According to MACE-MPA-0 (machine-learned potential), BaSrZr2O6 (Amm2) (-0.75% uniaxial strain along [010]) has a volume of 15.1 Å³/atom. At the PBE level, Ta5NbV2C8 (P2/m) shows a volume of 10.8 Å³/atom. According to PET-MAD-S 1.6 (machine-learned potential), ordered Cd0.5Zn0.5Te (P3m1) (-0.75% uniaxial strain along [11-20]) has a volume of 31.7 Å³/atom. At the PBE level, PbSiGe2 (P-4m2) shows a volume of 27.2 Å³/atom. According to MACE-MPA-0 (machine-learned potential), LuV (R-3m) (remark: not the ground state) has a volume of 21.6 Å³/atom. According to Tersoff (force field), Ge2Si (P3m1) (-1% uniaxial strain along [11-20]) has a volume of 21.6 Å³/atom. According to PBEsol, Sn2GeSiO8 (P2/m) (+4.5% biaxial strain in the (001) plane) has a volume of 10.8 Å³/atom. At the revTPSS level, AgF2H (R-3m) shows a volume of 14.2 Å³/atom.